Simulation summary

1. HfZrO4 (Pc), Ga on Hf's site next to interstitial H, polar orthorhombic phase, Hf and Zr in alternate (001) planes, charge -2, atom: Hf with 1 H at 1.98 Å and 7 O at 2.06 to 2.47 Å, 2.0 Å from the defect: PBEsol ΔSCF on r²SCAN geometries (remark: such values missed their lab check, which had only other elements; the frozen core may make Hf's shifts 10 to 20% too large) Hf 4f core-electron binding energy shift (ΔCEBE) relative to the pristine lattice -0.44 eV
2. amorphous SiO2 capped with amorphous HfO2, Hf atom (bonded to 6 O at 2.00 to 2.32 Å; 0.0 Å from the defect's centre; 2.0 Å into the amorphous HfO2 from the interface) at a regular Hf atom (as a self-trapping site) (charge -2; 2.0 Å into the amorphous HfO2 from the interface) in a stack: HSE06 ΔSCF (remark: atoms' shifts narrowly missed their lab check; one small model of the interface; includes a wider rearrangement of the stack; the frozen core made Hf's shifts 21% too large in test molecules) Hf 4f binding energy shift with respect to the same atom without the defect -2.24 eV
3. monoclinic HfO2 (P21/c, no. 14), titanium in an interstitial position, charge +4, atom: Hf with 7 O at 1.96 to 2.38 Å and 1 Ti at 2.62 Å, 2.6 Å from the defect: HSE06 ΔSCF on r²SCAN geometries (remark: such values missed their lab check, which had only other elements; the frozen core may make Hf's shifts 10 to 20% too large) Hf 4f core-electron binding energy shift (ΔCEBE) relative to the pristine lattice 1.00 eV
4. monoclinic HfO2(010) slab contacted on both sides by TiN(001), with a surplus of 7.5 O atoms nm⁻², Hf atom (bonded to 7 O at 2.08 to 2.26 Å; 5.5 Å into the monoclinic HfO2(010) from the electrode's outer plane) in a stack: r²SCAN ΔSCF (remark: atoms' shifts narrowly missed their lab check; one small model of the interface; the shift's zero is unsure by a few tenths of an eV; the frozen core made Hf's shifts 21% too large in test molecules) Hf 4f core-level shift with respect to the mean binding energy 3–5.5 Å from the metal in m-HfO2(010) 0.25 eV